## CuSe, (110)-oriented film, about 8 Å thick, with O for the outermost Se
PBEsol results
density of states within about 0.2 eV of the Fermi energy: 0.949 states/eV per atom

## Tl6TaNbSe8 (P-43m, no. 215)
PBEsol results
hole effective mass (harmonic mean over directions): 0.662 m_0
mixing enthalpy with respect to I-43m Tl3NbSe4 and I-43m Tl3TaSe4: 0.046 meV atom⁻¹
highest zone-center phonon frequency of the computed cell: 313.5 cm-1